First-principles data

r²SCAN run on polar orthorhombic (Pca21) HfO2 with Y on 6.25% of the cation sites and compensating vacancies on 1.56% of the O sites, (001) growth plane, +2% biaxial strain, disorder represented by a single quasi-random Hf30Y2O63 supercell (remark: not checked against measurements) finished: cell parameter a = 5.366 Å, unit-cell dimension along the b axis = 5.147 Å, c-axis lattice constant = 5.034 Å